{"compound": "CuGaZn", "space_group": "Pmmm", "system": "on the lattice of CuGaAl", "method": "PBEsol", "near-Fermi-level density of states (DOS, window half-width ≈ 0.2 eV) [states/eV per atom]": 0.354, "average vF [10⁵ m/s]": 9.840}
{"compound": "Ca3Zr3In2N2", "space_group": "P-4m2", "system": "on the lattice of Sr3Zr3In2N2", "method": "PBEsol", "remark": "doubtful", "near-Fermi-level density of states (DOS, window half-width ≈ 0.2 eV) [states/eV per atom]": 0.572}
{"compound": "WC", "space_group": "P6₃mc, #186", "method": "PBEsol", "near-Fermi-level density of states (DOS, window half-width ≈ 0.2 eV) [states/eV per atom]": 0.233, "average vF [10⁵ m/s]": 3.438}
{"compound": "AuCuIn", "space_group": "Cmcm", "system": "+1% biaxial strain in the (001) plane", "method": "PBE", "near-Fermi-level density of states (DOS, window half-width ≈ 0.2 eV) [states/eV per atom]": 0.279, "energy relative to the unstrained structure [meV per atom]": 0.960, "mean in-plane stress σ∥ (positive = tensile) [GPa]": 0.954}
{"compound": "B20 NiSi", "space_group": "P213", "method": "LDA", "near-Fermi-level density of states (DOS, window half-width ≈ 0.2 eV) [states/eV per atom]": 0.320}
{"compound": "CoPdNi₂Ge₄", "space_group": "Pm, #6", "system": "-1.2% biaxial strain in the (001) plane", "method": "r2SCAN+rVV10", "near-Fermi-level density of states (DOS, window half-width ≈ 0.2 eV) [states/eV per atom]": 0.304}
{"compound": "InGaAsSb", "space_group": "P3m1", "system": "+1% biaxial strain in the (0001) plane, other dimensions held", "method": "r2SCAN", "near-Fermi-level density of states (DOS, window half-width ≈ 0.2 eV) [states/eV per atom]": 0.092}
{"compound": "C54 TiSi2", "space_group": "Fddd", "system": "+1% uniaxial strain along [001]", "method": "vdW-DF-C09", "near-Fermi-level density of states (DOS, window half-width ≈ 0.2 eV) [states/eV per atom]": 0.376}
{"compound": "V₃Sb₂Se₃", "space_group": "P6̄2m, #189", "system": "on the lattice of V3As2Se3", "method": "PBEsol", "near-Fermi-level density of states (DOS, window half-width ≈ 0.2 eV) [states/eV per atom]": 0.792, "spin polarization ratio near the Fermi energy [%]": 35.58, "largest local spin magnetic moment μ_spin [μB]": 0.876}
{"compound": "TiPdSi₂", "space_group": "Pmc2₁, #26", "system": "+1% biaxial strain in the (100) plane, other dimensions held", "method": "LDA (VWN)", "near-Fermi-level density of states (DOS, window half-width ≈ 0.2 eV) [states/eV per atom]": 0.441}
{"compound": "Cr₃Fe₃Ge₂", "space_group": "Amm2, #38", "system": "+3% shear strain between [100] and [010]", "method": "PBEsol", "near-Fermi-level density of states (DOS, window half-width ≈ 0.2 eV) [states/eV per atom]": 0.928, "spin polarization ratio near the Fermi energy [%]": 0.62, "largest local spin magnetic moment μ_spin [μB]": 1.941, "energy relative to the unstrained structure [meV per atom]": 2.030, "shear component of the stress tensor [GPa]": 1.810}
{"compound": "CoNiAu2Sn4", "space_group": "C2/m", "system": "-3% biaxial strain in the (001) plane", "method": "WC", "near-Fermi-level density of states (DOS, window half-width ≈ 0.2 eV) [states/eV per atom]": 0.496, "energy relative to the unstrained structure [meV per atom]": 16.53, "mean in-plane stress σ∥ (positive = tensile) [GPa]": -4.557}